We ran scalar-relativistic ωB97M-V on the isolated neutral As–Hf diatomic system (lowest electronic state found, spin-unrestricted) (remark: unlike r2SCAN's) and found that its net number of unpaired spins (0.9 Å apart) is 1. When the isolated neutral Br–Hf diatomic system (lowest electronic state found, spin-unrestricted) is calculated with scalar-relativistic Hartree-Fock (remark: unlike r2SCAN's), the net number of unpaired spins (1.2 Å apart) is 5. When the isolated neutral Ne–Bi diatomic system (lowest electronic state found, spin-unrestricted) is calculated with scalar-relativistic r²SCAN, the net number of unpaired spins (0.25 Å apart) is 1, the net number of unpaired spins (0.3 Å apart) is 1, the net number of unpaired spins (0.35 Å apart) is 1, the net number of unpaired spins (0.4 Å apart) is 1, the net number of unpaired spins (0.45 Å apart) is 1 and the net number of unpaired spins (0.5 Å apart) is 1. When the isolated neutral Ar–Te diatomic system (lowest electronic state found, spin-unrestricted) is calculated with scalar-relativistic ωB97M-V (remark: unlike r2SCAN's), the net number of unpaired spins (0.3 Å apart) is 0.00 and the net number of unpaired spins (0.9 Å apart) is 0.00. When the isolated neutral La–Tl diatomic system (lowest electronic state found, spin-unrestricted) is calculated with scalar-relativistic MP2 (remark: unlike r2SCAN's), the net number of unpaired spins (1 Å apart) is 2 and the net number of unpaired spins (2.4 Å apart) is 0.00. We ran scalar-relativistic Hartree-Fock on the isolated neutral Ne–Pt diatomic system (lowest electronic state found, spin-unrestricted) (remark: unlike r2SCAN's) and found that its net number of unpaired spins (1.8 Å apart) is 2. When the isolated neutral He–Be diatomic system (lowest electronic state found, spin-unrestricted) is calculated with scalar-relativistic r²SCAN, the net number of unpaired spins (0.25 Å apart) is 0.00, the net number of unpaired spins (0.3 Å apart) is 0.00, the net number of unpaired spins (0.35 Å apart) is 0.00, the net number of unpaired spins (0.4 Å apart) is 0.00, the net number of unpaired spins (0.45 Å apart) is 0.00 and the net number of unpaired spins (0.5 Å apart) is 0.00. We ran scalar-relativistic r²SCAN on the isolated neutral Sn–Au diatomic system (lowest electronic state found, spin-unrestricted) and found that its net number of unpaired spins (0.4 Å apart) is 1, its net number of unpaired spins (0.45 Å apart) is 1, its net number of unpaired spins (0.5 Å apart) is 1, its net number of unpaired spins (0.7 Å apart) is 1, its net number of unpaired spins (0.8 Å apart) is 1 and its net number of unpaired spins (0.9 Å apart) is 1. We ran scalar-relativistic Hartree-Fock on the isolated neutral Rb–Lu diatomic system (lowest electronic state found, spin-unrestricted) (remark: unlike r2SCAN's) and found that its net number of unpaired spins (0.4 Å apart) is 2, its net number of unpaired spins (0.6 Å apart) is 2, its net number of unpaired spins (0.7 Å apart) is 2, its net number of unpaired spins (0.8 Å apart) is 2, its net number of unpaired spins (1.1 Å apart) is 6 and its net number of unpaired spins (1.2 Å apart) is 2. We ran scalar-relativistic ωB97M-V on an isolated pair of neutral Ni and Nb atoms (lowest electronic state found, spin-unrestricted) (remark: unlike r2SCAN's) and found that its net number of unpaired spins (0.6 Å apart) is 3. We ran scalar-relativistic ωB97M-V on the isolated neutral Li–Cr diatomic system (lowest electronic state found, spin-unrestricted) (remark: unlike r2SCAN's) and found that its net number of unpaired spins (0.2 Å apart) is 1, its net number of unpaired spins (0.25 Å apart) is 1 and its net number of unpaired spins (1.2 Å apart) is 3. We ran scalar-relativistic CCSD(T) on the isolated neutral P–S diatomic system (lowest electronic state found, spin-unrestricted) (remark: unlike r2SCAN's) and found that its net number of unpaired spins (0.5 Å apart) is 1.